{"formula": "orthorhombic GdAlO₃", "xc": "r2SCAN+rVV10", "cohesive energy [eV per atom]": 6.97}